First-principles data

vdW-DF gives La3HfBi5 (#193) a density of electronic states g(E) within roughly 0.4 eV on either side of the Fermi level of 0.332 states/eV per atom.

r²SCAN predicts that NbCoSi (#62) has a ΔH_f of -0.70 eV/atom.

r²SCAN gives Pd8SbP2 (#12) a ΔH_f of -0.49 eV/atom.

PBEsol gives Ga3Al5PAs7 (#6) a ΔH_f of -0.41 eV/atom.